Formula; Functional; Remark; Surface reaction energy ΔE, each adsorbate in its own cell [eV]
reaction between surface-bound NH3 and one bromine adatom to give NH2 and HBr, both adsorbed, on the N-terminated (10-11) face of epsilon-phase TaN; optB88-vdW//rev-vdW-DF2; not checked against measurements; 1.50
loss of one Cl atom from adsorbed SiCl3I to the Ni/Si-terminated NiSi(111) surface, leaving SiCl2I* and Cl*; optB88-vdW//rev-vdW-DF2; not checked against measurements; -1.57